## low-cristobalite SiO<sub>2</sub>(101) (single-silanol coverage: 4.9 nm⁻²), band of the Si-O stretch of O bonded to Hf and Si (mixed with the Hf-O stretch of O bonded to Hf and Si; one mode per cell) at the reacting site before the step Hf-O-H* + HfCl4 → Hf-O-HfCl3* + HCl (earlier: HfCl4 binds at O-H and loses Cl as HCl, then H2O replaces the grafted group's Cl with OH, releasing HCl (three times)), 1.6 nm² supercell
rev-vdW-DF2 results
remark: such values missed their lab check in r2SCAN+rVV10
vibrational frequency in the harmonic approximation: 1021 cm⁻¹

## 2×1-reconstructed (100) face of silicon with one hydrogen atom chemisorbed on every dimer atom, band of the symmetric Si-Cl stretch of Cl bonded to Si (mixed with the motion of the slab's own bonds; Si-Si stretch of Si bonded to three Cl and Si; one mode per cell) at the reacting site after the step Si-H* + SiCl4 → Si-SiCl3* + HCl, 1.2 nm² supercell
r²SCAN+rVV10 results
remark: the product may have lower forms; less sure, as it couples to atoms that were held
vibrational frequency in the harmonic approximation: 393 cm⁻¹
harmonic vibrational frequency upon H-to-D isotopic substitution: 393 cm⁻¹